Calculated properties

At the HSEsol level, the La_{Y} defect in a sheet of I3Y (substitution level 1/8) shows an ionization energy of 7.35 eV.
According to HSE, the (010) facet of ClErO3Se (space group Pnma) (film 3.5 angstroms in thickness) has a net magnetic moment of 0.50 μB/atom.
At the r2SCAN+D3(BJ) level, S3Sb2Sc2Te3 (space group Pm) shows a calculated band gap of 0.26 eV.
According to TM, FeCo2Ga (space group Fm-3m) has a density of states within about 0.4 eV of the Fermi level of 0.343 states/eV per atom, a spin polarisation near the Fermi level of 26.11 % and a largest spin moment on one atom of 2.746 μB.
At the r²SCAN level, a (001) film of BRh2 (approx. thickness 8 Å, Au instead of the outermost Rh) shows a calculated band gap of 0.00 eV.
At the EAM (force field) level, Fe2PtPd (space group P4/mmm) shows a volume of 13.1 Å³/atom.
According to GGA-PBEsol, the (001) facet of Sb4Ta5 (space group I4/m) (film 3.5 angstroms in thickness) has a density of states within about 0.2 eV of the Fermi level of 0.885 states/eV per atom.
According to DFT-LDA, AlCl4Ga (space group P21/c) (remark: doubtful: it includes the strain energy of another functional's geometry) has a formation energy of -1.46 eV/atom.
According to optB88-vdW, H5NiSr2 (space group I4mm) has a density of states within about 0.2 eV of the Fermi level of 0.265 states/eV per atom.
According to GGA-PBEsol, the (001) surface of Nb8Ir (space group Fmmm) (13.7 Å film) has a surface energy of 2.66 J/m2.
At the PET-OMat-S (machine-learned potential) level, FeN2Sr (space group Cmce) shows a volume of 14.3 Å³/atom.
According to GGA-PBEsol, GaInTe3 (space group P21/c) has a formation energy of -0.24 eV/atom.
At the PET-OMat-S (machine-learned potential) level, As4B7GaIn4P8 (space group Fmm2) shows a longitudinal speed of sound in a polycrystal of 6.079 km/s, a transverse speed of sound in a polycrystal of 3.438 km/s and an elastic Debye temperature of 439.9 K.
According to BEEF-vdW, Ge2Lu2Mg (space group P4/mbm) (remark: doubtful: it includes the strain energy of another functional's geometry) has a formation energy of -0.66 eV/atom.
At the vdW-DF-C09 level, Au4BiPd4 (space group I4/mmm) (remark: doubtful: it includes the strain energy of another functional's geometry) shows a formation energy of -0.08 eV/atom.
At the WC level, the Zn_{Mg} defect (site 1 of 2) in CaMg6Y (space group P4/mmm) (substitution level 1/24) shows a density of states within about 0.4 eV of the Fermi level of 0.752 states/eV per atom.